Simulation summary

MS-PBEl gives arsenic incorporated on the phosphorus sublattice (site 1 of 2) in monoclinic La₄SbP₂Se (P2/m) (1 in 8) (remark: doubtful: it includes the strain energy of another functional's geometry) a substitutional energy of 0.04 eV.
r2SCAN+rVV10 predicts that aluminum incorporated on the cobalt sublattice in orthorhombic HfCoSi (Pnma) (1 in 8) has a substitutional energy of 0.74 eV.
PET-OMAD-S (machine-learned potential) gives vanadium incorporated on the titanium sublattice (8-fold site) in hexagonal Ti₅Si₃ (P6₃/mcm) (1 in 30) a substitutional energy of 0.10 eV.
DFT (PBEsol) predicts that titanium incorporated on the chromium sublattice in tetragonal MgCr₂Te₄ (I4₁/amd) (1 in 8) has a substitutional energy of -1.08 eV.
DFT-LDA gives Se substituting for Te (next to 3 Sb) in BiSb3Te3 (C2/m) (1 in 18) (remark: doubtful: it includes the strain energy of another functional's geometry) a substitutional energy of -0.12 eV.
MACE-MPA-0 (machine-learned potential) predicts that Sb substituting for Sn (site 1 of 8) in AuCuSn2 (P3m1) (1 in 24) has a substitutional energy of 0.12 eV.
optB88-vdW predicts that lead incorporated on the scandium sublattice in AlB2-type ScB₂ (1 in 8) (remark: doubtful: it includes the strain energy of another functional's geometry) has a substitutional energy of 6.42 eV.
DFT (PBEsol) predicts that tungsten incorporated on the germanium sublattice (6-fold site) in gamma-Ge₃N₄ (1 in 24) (remark: doubtful) has a substitutional energy of 1.35 eV.
r2SCAN meta-GGA gives indium incorporated on the aluminum sublattice in tetragonal W₂MoAl (P4₂/mmc) (1 in 8) a substitutional energy of 1.84 eV.
DFT (PBEsol) gives iron incorporated on the germanium sublattice in monoclinic Ti₂GeO₆ (C2/c) (1 in 4) (remark: doubtful) a substitutional energy of 2.39 eV.
HSE06 hybrid DFT gives lead incorporated on the aluminum sublattice (3-fold site) in hexagonal YAl₃C₃ (P6₃/mmc) (1 in 18) (remark: doubtful: it includes the strain energy of another functional's geometry) a substitutional energy of 4.95 eV.
AM05 predicts that indium incorporated on the zinc sublattice in orthorhombic CdZnGeO₄ (Imma) (1 in 4) (remark: doubtful: it includes the strain energy of another functional's geometry) has a substitutional energy of 0.46 eV.
HSE06 hybrid DFT predicts that Zn substituting for Cu in stannite Cu2HgSnSe4 (I-42m) (1 in 8) (remark: doubtful: it includes the strain energy of another functional's geometry) has a substitutional energy of -0.09 eV.
DFT-LDA predicts that B substituting for P (site 2 of 2) in CdP2 (Pna21) (1 in 16) (remark: doubtful: it includes the strain energy of another functional's geometry) has a substitutional energy of 1.90 eV.
DFT (PBEsol) predicts that bromine incorporated on the sulfur sublattice (next to 3 Hf and 3 Zr) in trigonal ordered Hf₀.₅Zr₁.₅CS (P3m1) (1 in 8) has a substitutional energy of 2.13 eV.
HSE06 hybrid DFT gives Ni substituting for Zn (next to 4 Au and 4 Zn) in ZrAuZn2 (F-43m) (1 in 16) (remark: doubtful: it includes the strain energy of another functional's geometry) a substitutional energy of -0.13 eV.
HSE06 hybrid DFT predicts that phosphorus incorporated on the sulfur sublattice (site 1 of 3) in monoclinic ordered PbS₀.₅Se₀.₅ (Pm) (1 in 12) (remark: doubtful) has a substitutional energy of 1.77 eV.
HSE06 hybrid DFT predicts that silicon incorporated on the oxygen sublattice (site 3 of 4) in orthorhombic CaGe₂O₅ (Pbam) (1 in 20) has a substitutional energy of 4.63 eV.
r2SCAN meta-GGA predicts that zinc incorporated on the scandium sublattice in rock-salt ScS (Fm-3m) (1 in 16) (remark: doubtful: it includes the strain energy of another functional's geometry) has a substitutional energy of 2.97 eV.
SG4 gives lead incorporated on the silicon sublattice (8-fold site) in hexagonal Nb₅Si₄ (P6₃/mcm) (1 in 16) a substitutional energy of 4.35 eV.
DFT (PBEsol) predicts that Sc substituting for Sr in SrCaAg2 (P4/mmm) (1 in 8) has a substitutional energy of 0.37 eV.
r2SCAN+D3(BJ)+SOC gives barium incorporated on the cesium sublattice in tetragonal Cs₂PdH₂ (I4/mmm) (1 in 10) (remark: doubtful: it includes the strain energy of another functional's geometry) a substitutional energy of -0.36 eV.
DFT (PBEsol) predicts that gold incorporated on the palladium sublattice (site 1 of 2) in tetragonal Hf₅Pd₃ (P4/mmm) (1 in 12) has a substitutional energy of 0.33 eV.
DFT (PBEsol) gives copper incorporated on the nickel sublattice (site 1 of 2) in rhombohedral Ni₄ZnO₈ (R-3m) (1 in 8) (remark: not the ground state; doubtful) a substitutional energy of 0.70 eV.